Computed values

| compound | space group | system | functional | remark | average electron effective mass [m0] |
|---|---|---|---|---|---|
| LiBiO3 | R-3 | - | mBJ | - | 0.55 |
| potassium hexafluoroarsenate | R-3 | - | DFT (PBEsol) | - | 0.92 |
| hexagonal Ge2Sb2Te5 | P-3m1 | - | optB88-vdW | doubtful: the k-points may have missed a band edge, or a crossing of bands | 0.13 |
| MgZnO2 | Cm | -3% biaxial strain in the (001) plane | DFT (PBEsol) | - | 0.27 |
| HfGeSi2O8 | P2221 | - | DFT (r2SCAN) | - | 0.46 |
| titanium oxyfluoride | P4/mmm | external pressure of 6 GPa | DFT (LDA) | doubtful | 1.22 |
| Br5 I1 K2 Pb1 Sn1 | Pmmm | - | DFT (PBEsol) | - | 0.13 |
| ordered Sc0.5Al0.5N | P3m1 | external pressure of 5 GPa | TASK | doubtful | 0.71 |
| HfTi3O8 | C2/m | +1.5% uniaxial strain along [001] | DFT (r2SCAN) | doubtful | 0.98 |
| cubic double perovskite ScPb2TaO6 | - | - | RPBE | - | 0.29 |
| Au1 Cs1 Se1 | Cmcm | (001) biaxial strain, ε∥ = +2.25%, ε⊥ = 0 | DFT (PBEsol) | - | 0.36 |
| LiZnPO4 | I-4 | +1% uniaxial strain along [001] | DFT (PBEsol) | - | 0.53 |
| C5 Pb1 Si4 | R3m | (0001) biaxial strain, ε∥ = +2.4%, ε⊥ = 0 | DFT (PBE) | - | 0.31 |
| bixbyite aluminum oxide | Ia-3 | - | DFT (LDA) | - | 0.38 |
| As4Se4BrClI2 | - | sheet, +1.5% uniaxial strain along a shortest lattice vector | DFT (PBE) | doubtful: the k-points may have missed a band edge, or a crossing of bands | 0.40 |
| Cs1 Cu3 S2 | P-3m1 | - | DFT (r2SCAN) | - | 0.45 |
| Ge4SSe2Te | Pm | - | DFT (LDA) | - | 0.19 |
| ordered Ga1.5Al0.5O3 | R3 | biaxially strained by -1.5% in the (0001) plane | DFT (PBE) | - | 0.27 |
| In1 O7 Sc1 Si2 | C2 | external pressure of 6 GPa | optB88-vdW | - | 0.54 |
| ordered CdTe0.75Se0.25 | P-43m | - | mBJ | - | 0.15 |
| Ge1 O2 Zn1 | Cmc2_1 | - | vdW-DF-cx | - | 0.34 |
| h-boron nitride | - | - | SCAN | - | 0.53 |
| In4GaP5 | Imm2 | -3.6% uniaxial strain along [001] | DFT (r2SCAN) | - | 0.09 |
| Hg1 I2 N1 Sb1 | Amm2 | - | DFT (r2SCAN) | - | 1.01 |